Computed values

TiSn3O8 (space group Immm) was studied in PET-MAD-S 1.6 (machine-learned potential) (remark: without LO-TO splitting), where its highest zone-center phonon equals 769 cm-1.
Within DFT (PBEsol), PdAuSn6Bi2 (space group P2, no. 3) (under biaxial strain of -2.4% in the (100) plane) is found to have a lattice constant a of 6.638 Å, a lattice constant b of 6.401 Å, a lattice constant c of 6.514 Å, a density of 9.615 g/cm³, a mean distance to the nearest neighbour of 2.810 Å and a shortest distance from Pd to its first shell of neighbours of 2.729 Å.
Li4Na2HgPb (space group P4/mmm, no. 123) (under biaxial strain of +0.8% in the (001) plane) was studied in DFT (PBEsol), where its density of states within about 0.2 eV of the Fermi level equals 0.419 states/eV per atom, its energy relative to the unstrained cell equals 0.219 meV/atom and its mean in-plane stress, positive in tension equals 0.324 GPa.
Within PBE+D3(BJ), Hf2ZrVSe8 (space group P-3m1) (-2% biaxial strain in the (0001) plane) is found to have a volume of 22.2 Å³/atom.
Within DFT (PBE), Pb4Zn2SeTe5 (space group Pm) is found to have a volume of 34.6 Å³/atom.
cubic sodium selenoantimonate (space group I-43m, no. 217) (under biaxial strain of +1% in the (001) plane) was studied in GLLB-SC, where its calculated band gap equals 2.07 eV.
Sn2Si6C7Ge (space group P3m1, no. 156) was studied in MACE-MPA-0 (machine-learned potential), where its bulk modulus equals 130 GPa.
CuBF4 (space group Cmcm) was studied in DFT (PBE), where its formation energy equals -2.18 eV/atom.
TiPtS4 (space group P2/m, no. 10) (in the HfPtS4 lattice) was studied in PBE+D3(BJ), where its mean distance to the nearest neighbour equals 2.423 Å and its mean distance from the Ti site to its 6 nearest neighbours equals 2.455 Å.
Within DFT (PBE), Pt4AgAuIn2 (space group P4/mmm) is found to have a formation energy of -0.28 eV/atom.
Within PBE+D3(BJ), MgCd3S4 (space group Amm2) (-4.5% uniaxial strain along [001]) is found to have a calculated band gap of 1.41 eV.
Within r2SCAN meta-GGA, In6Se (space group R-3m, no. 166) is found to have a formation energy of -0.08 eV/atom.
ordered Mg0.2Zn0.8O (space group R3m, no. 160) was studied in DFT (PBEsol), where its lattice constant a equals 3.223 Å, its lattice constant c equals 39.32 Å, its density equals 5.153 g/cm³, its mean distance to the nearest neighbour equals 1.969 Å, its shortest distance from Zn to its first shell of neighbours equals 1.967 Å and its longest distance from Zn to its first shell of neighbours equals 1.977 Å.
Within optB88-vdW, Cd4Zn4S7Se (space group P3m1) is found to have a calculated smallest direct gap of 1.032 eV.
BaSn2PAs (space group P4mm) (at 3 GPa) was studied in DFT-LDA (remark: doubtful), where its density of states within about 0.2 eV of the Fermi level equals 0.398 states/eV per atom.
SrSe2 (space group I4/mcm) was studied in HSE06@PBE, where its calculated band gap equals 1.37 eV.